Q: What does vdW-DF-cx give for the tetragonal CdHg4Se4Te (100) surface [#119] (slab thickness = 8.8 Å)?
A: The conduction band minimum below the vacuum level is 4.74 eV.

Q: What does rVV10 give for a nanosheet of orthorhombic SiTe [#36] (2 layers thick)?
A: The conduction band minimum below the vacuum level is 4.31 eV.

Q: What does HSE12 give for the orthorhombic Al5NP3As (010) surface [#44] (slab thickness = 3.8 Å)?
A: The conduction band minimum below the vacuum level is 3.58 eV.

Task: estimate the r2SCAN+rVV10 result for a nanosheet of monoclinic Nb2Mo2S3Se5 [#8] (2 layers thick) (remark: doubtful).
Answer: conduction band minimum below the vacuum level 5.80 eV